Calculated properties

We ran OFR2 on an In-for-Mo substitution (InMo) (next to 6 S) in TiMoS3Te (P3m1, trigonal) (1-in-6 replacement) and found that its density of states within about 0.4 eV of the Fermi level is 0.509 states/eV per atom.

When a Cr-for-Ti substitution (CrTi) in Ti2InN (P63/mmc, hexagonal) (1-in-16 replacement) is calculated with HISS, the density of states within about 0.4 eV of the Fermi level is 0.266 states/eV per atom, the spin polarisation near the Fermi level is 0.47 %, the net spin moment of the cell is 0.976 μB and the largest spin moment on one atom is 2.924 μB.

We ran DFT-LDA on a Si-for-Ge substitution (SiGe) (site 1 of 3) in Pt2Ni12Ge7 (P-6, hexagonal) (1-in-14 replacement) and found that its density of states within about 0.4 eV of the Fermi level is 0.466 states/eV per atom.

We ran DFT (PBEsol) on a Pb-for-In substitution (PbIn) (3-fold site) in Ba3In5 (P63/mmc, hexagonal) (1-in-20 replacement) and found that its density of states within about 0.4 eV of the Fermi level is 0.538 states/eV per atom.

When Ni substituting for Pt (12-fold site) in Pt5Sn2 (P4/mmm) (1 in 20) is calculated with r2SCAN meta-GGA, the density of states within about 0.4 eV of the Fermi level is 0.292 states/eV per atom.

We ran DFT (PBEsol) on a Sc-for-Y substitution (ScY) in YRhSb (F-43m, cubic) (1-in-8 replacement) and found that its density of states within about 0.4 eV of the Fermi level is 0.897 states/eV per atom.

When W3Mo3RhPt (P-4m2, tetragonal) is calculated with DFT (PBEsol), the density of states within about 0.4 eV of the Fermi level is 0.915 states/eV per atom.

When a Ti-for-Ta substitution (TiTa) in Ta2W3Mo2 (C2/m, monoclinic) (1-in-8 replacement) is calculated with HISS, the density of states within about 0.4 eV of the Fermi level is 0.456 states/eV per atom.

We ran r2SCAN+rVV10 on a neutral Fe-on-B antisite (site 1 of 3) in HfFeB4 (Cmmm) (24-atom cell) and found that its density of states within about 0.4 eV of the Fermi level is 0.390 states/eV per atom.

We ran optB86b-vdW on AuBiOS (Cmme, orthorhombic) and found that its density of states within about 0.4 eV of the Fermi level is 0.048 states/eV per atom.

When a neutral La vacancy (next to 8 La and 4 Sn) in La6SnGe (P4/mmm) (32-atom cell) is calculated with optB88-vdW, the density of states within about 0.4 eV of the Fermi level is 1.191 states/eV per atom.

When Li substituting for Pd (site 2 of 2) in D024 TiPd3 (P63/mmc) (1 in 36) is calculated with r2SCAN meta-GGA, the density of states within about 0.4 eV of the Fermi level is 0.524 states/eV per atom.

When ZrTaSn2Se8 (P2/m) is calculated with HSE06+D3(BJ), the density of states within about 0.4 eV of the Fermi level is 0.174 states/eV per atom.

When a neutral vacancy on the Pd sublattice (VPd) (next to 4 Mg, 6 Pd and 4 Sc) in Mg2ScPd3 (P4/mmm, tetragonal) (simulation box of 24 atoms) is calculated with DFT (PBEsol), the density of states within about 0.4 eV of the Fermi level is 0.476 states/eV per atom.

When a Pd-for-Au substitution (PdAu) in Au2Cu13 (P-1, triclinic) (1-in-4 replacement) is calculated with HSE06 hybrid DFT, the density of states within about 0.4 eV of the Fermi level is 0.234 states/eV per atom.

We ran EV93 on Cr2CoB2 (P4/mbm) and found that its density of states within about 0.4 eV of the Fermi level is 0.976 states/eV per atom, its spin polarisation near the Fermi level is -22.01 % and its largest spin moment on one atom is 0.719 μB.